Calculated properties

r²SCAN run on In2Ti2O7 (Pnma, #62) finished: density = 5.90 g/cm³, energy above competing phases = 71 meV/atom, cohesive energy = 5.68 eV/atom
derived from HSE06, and from the study of self-trapping (r2SCAN, with the carrier's self-interaction removed), with any spin-orbit correction run on LaTa7O19 (P-6c2, #188) finished: computed band gap, with any spin-orbit shift, less the depth of the self-trapped hole's level = 2.72 eV
r²SCAN run on Zr6ZnN (P-1, #2) finished: net moment = 0.0 μB/atom
r2SCAN+U run on LiMg6NiO8 (I4/mmm, #139) finished: volume = 9 Å³/atom
r²SCAN run on Zr2Ir3Si5 (Ibam, #72), (121) surface plane finished: work function = 4.0 eV
G₀W₀@r2SCAN (with r2SCAN's spin-orbit coupling added) run on alacranite (As8S9) finished: computed least direct gap by G0W0 with spin-orbit coupling = 2.84 eV, computed excess of the least direct gap over the band gap by G0W0 with spin-orbit coupling = 0.00 eV
r²SCAN run on Ag2CuPSe4 (I-4, #82) finished: volume = 23 Å³/atom
HSE run on Ti6In2O (Fm-3m, #225) finished: computed band gap = 0.3 eV
RPBE run on ordered Hf0.25Ti0.75N (Cmmm, #65), (201) surface plane (remark: on (201), N next to Hf, H to N) finished: energy of NH3's fragments side by side in RPBE = -0.10 eV
r²SCAN run on Mn2Te3O8 (C2/c), (111) surface finished: surface energy = 0.4 J/m2
r²SCAN run on Gd3ZrO (Pm-3m, #221) finished: shear modulus = 38 GPa, Young's modulus = 95 GPa
r²SCAN run on Ta3Si (P42/n, #86), Co(i) finished: binding energy of one added Co atom = -2.37 eV, volume that one added Co atom takes up = 13.2 Å³, change of the cell's net moment with one Co atom added = 1.01 μB